Computed values

Q: What does DFT (r2SCAN) give for intermetallic LaMgSn2 (space group I-42m)?
A: The Sn 5p orbital occupancy per atom is 3.0 and the DOS-weighted average of E − E_F over occupied Sn 5p states is -2.18 eV.

Task: estimate the DFT (r2SCAN) result for hexagonal Laves phase VBe2.
Answer: vanadium 3d density of states at the Fermi energy per eV per vanadium atom 1.23

Q: What does DFT (r2SCAN) give for Ni4GeP (space group Pnma)?
A: The mean Bader charge on nickel atoms is 0.10 e, the mean Bader charge on germanium atoms is 0.05 e and the mean Bader charge on phosphorus atoms is -0.44 e.

Task: estimate the DFT (r2SCAN) result for intermetallic Mg2MnNi3 (space group P6_3/mmc).
Answer: formation energy from the elements -0.20 eV per atom

Task: estimate the DFT (r2SCAN) result for magnesium indium titanium sulfide (Mg2In3TiS8) (space group R-3m).
Answer: basal-plane hole effective mass 7.7 m_e and hole effective mass along [001] 6.9 m_e

Task: estimate the DFT (r2SCAN) result for intermetallic Dy2Rh3Sn5 (space group Cmc2_1).
Answer: worst-axis ρ_0λ 99.0 ×10⁻¹⁶ Ω m²

Q: What does DFT (r2SCAN) give for intermetallic Sc2Pd3Sn (space group P-3m1)?
A: The stiffness coefficient c11 is 197 GPa, the stiffness coefficient c12 is 103 GPa, the stiffness coefficient c13 is 93.0 GPa, the stiffness coefficient c33 is 199 GPa, the stiffness coefficient c44 is 32.8 GPa and the stiffness coefficient c14 is 18.5 GPa.

Q: What does DFT (r2SCAN) give for AgSiBO4 (space group I-4)?
A: The zz component of the Ag electric-field-gradient tensor in its principal axis system is 6.35 ×10²¹ V/m², the EFG asymmetry (Ag) is 0.00, the zz component of the Si electric-field-gradient tensor in its principal axis system is 0.21 ×10²¹ V/m², the EFG asymmetry (Si) is 0.00, the zz component of the B electric-field-gradient tensor in its principal axis system is -0.018 ×10²¹ V/m² and the EFG asymmetry (B) is 0.00.

Task: estimate the r²SCAN with spin–orbit coupling result for copper hafnium sulfide (Cu2HfS3) (space group P2_1/m).
Answer: spin-splitting energy ΔE (VB) 0.00 meV, valence-band linear Rashba/Dresselhaus spin-splitting coefficient 0.00 eV Å, spin splitting Δ_CB 0.00 meV and spin-splitting coefficient α for conduction electrons 0.00 eV Å

Q: What does DFT (r2SCAN) give for Rh (space group P6_3/mmc)?
A: The Im ε_inter at ħω = 3 eV is 15 and the Im ε_inter at ħω = 5 eV is 4.2.

Q: What does DFT (r2SCAN) give for Sc2MgRh (space group Immm)?
A: The bare Drude plasma energy is 3.26 eV, the lowest unscreened intraband plasma energy over electric-field directions is 2.95 eV, the lowest volume plasmon energy E_p is 12.91 eV, the solar energy absorption of an opaque layer is 45 %, the light transmittance τ_v of a 10 nm layer is 28 % and the width of the hyperbolic region is 0.00 eV.

Q: What does hybrid DFT (HSE06) give for BaBiNbO6 (space group P-31c)?
A: The theoretical energy band gap is 2.85 eV.